With r2SCAN+rVV10, we obtain for a freestanding ZrO2 membrane with (100) faces and 8 cation layers, derived from the monoclinic P21/c polymorph (no adsorbates) (remark: not checked against measurements) a surface energy γ (mean of both faces) of 1.95 J/m^2, an E_rel (reference: bulk monoclinic P21/c) of 421.7 meV per cation and a magnitude of the vacuum-level offset between the two faces of 0.00 eV.
With LDA on r2SCAN+rVV10 geometries, we obtain for an unsupported (001) nanosheet comprising 6 cationic layers of antipolar Pbca-Hf0.5Zr0.5O2 (10.0 x 5.2 x 5.1 Å reference cell for hkl, interleaved Hf and Zr planes, top and bottom surfaces each with 5 H2O adsorbed per 53 Å² cell) (remark: the same calculation in r2SCAN+rVV10 missed its lab check) a surface energy γ (mean of both faces, relative to the crystal and free H2O at 0 K) of -0.90 J/m^2 and an adsorption energy per H2O relative to the bare film (negative if favorable) of -1.916 eV.
With one-shot HSE06 on r2SCAN+rVV10 orbitals and geometries, we obtain for a T-phase (P42/nmc) HfO2 (112) film with 8 layers of metal ions and vacuum on both sides (indexed with a = 3.6 Å, b = 3.6 Å, c = 5.2 Å, 2 × (O → 2 F) per 36 Å² surface cell on each side) (remark: not checked against measurements; it may have no barrier to the lower form; only metastable) a surface energy γ (mean of both faces, relative to the crystal and free HF and H2O at 0 K) of -0.69 J/m^2, an E − E_ref (ref.: bulk monoclinic P21/c with isolated HF and H2O at 0 K) of -39.5 meV per cation, a ΔE per O → 2 F exchange vs. the bare slab (HF in, H2O out, negative if favorable) of -2.701 eV and a Δ(E_vac − E_VBM) relative to the bare film (bulk VBM, mean of the two faces) of 3.29 eV.
Calculations on Ni2Si(111) surface (space group Pnma, No. 62) (outer planes as cut: Ni2/Si/Si/Ni at depths of 0.0/0.2/0.4/1.0 Å, axes: 5.0 × 3.7 × 7.0 Å) with optB88-vdW//rev-vdW-DF2 (remark: not checked against measurements) yield a surface energy γ (at mid-range chemical potentials) of 2.17 J/m^2.